Computed values

| Compound | Case | Theory | Result |
|---|---|---|---|
| third activated complex of the reaction in which HF splits the yttrium–oxygen bond of Y(OH)F(H$_{2}$O)-OY(OH)$_{2}$(H$_{2}$O) (a cluster mimicking Y$_{2}$O$_{3}$) in aqueous solution | 3 further explicit waters, etchant at 1 mol/L, a path on which the metal first binds the new group; at this point: Y-O breaks | ωB97M-V/SMD//B3LYP-D4 | Y-O Wiberg bond order (bond to the leaving group) 0.10; intrinsic atomic orbital charge on the central Y 1.52 e; intrinsic atomic orbital charge on the leaving O -0.69 e |
| third transition state in the aqueous cleavage of the Y-O bond of Y(OH)2(H2O)-OSi(OH)3 (a cluster model of a silicate of Y) by HF with H3O⁺ | 3 further explicit waters, etchant at 1 mol/L, its parts already together, a path on which the metal first binds the new group; at this point: Y-O breaks | ωB97M-V/SMD//B3LYP-D4 | Y-O Wiberg bond order (bond to the leaving group) 0.09; intrinsic atomic orbital charge on the central Y 1.51 e; intrinsic atomic orbital charge on the leaving O -0.89 e |
| reaction intermediate for cleavage of the Y–O bond in Y(OH)$_{2}$(H$_{2}$O)-OY(OH)$_{2}$(H$_{2}$O) (Y$_{2}$O$_{3}$ cluster model) by HCl in aqueous solution | 3 further explicit waters, etchant at 1 mol/L, its parts already together, a path on which the metal first binds the new group; at this point: with the bond whole and a new group other than water on the metal | ωB97M-V/SMD//B3LYP-D4 | Y-O Wiberg bond order (bond to the leaving group) 0.48; intrinsic atomic orbital charge on the central Y 1.39 e; intrinsic atomic orbital charge on the leaving O -0.83 e; Y-Cl Wiberg bond order (new bond) 0.71 |
| reaction intermediate for cleavage of the Y–O bond in Y(OH)$_{2}$(H$_{2}$O)-OY(OH)$_{2}$(H$_{2}$O) (Y$_{2}$O$_{3}$ cluster model) by HF in aqueous solution | 3 further explicit waters, etchant at 1 mol/L, a path on which the metal first binds the new group; at this point: with the bond whole and a new group other than water on the metal | ωB97M-V/SMD//B3LYP-D4 | Y-O Wiberg bond order (bond to the leaving group) 0.45; intrinsic atomic orbital charge on the central Y 1.52 e; intrinsic atomic orbital charge on the leaving O -0.84 e; Y-F Wiberg bond order (new bond) 0.62 |